Simulation summary

Crystal	Space group	System	Theory	Computed direct band gap [eV]	observed
RbHgNO3Cl2	P63/mmc	on the lattice of CsHgNO3Cl2	CAM-B3LYP	8.239	-
YTiNO2	I212121, orthorhombic	-	DSH	3.208	-
BaMg2Si2O7	C2/c	+4.5% biaxial strain in the (001) plane	DSH	8.471	-
RbCl	Fm-3m	on the lattice of KCl	GW (G0W0 from PBE)	8.227	unstrained RbCl (rocksalt, Fm-3m): band gap = 8.2 eV (80 K, direct, Γ15(3/2)-Γ1 interband threshold, optical absorption)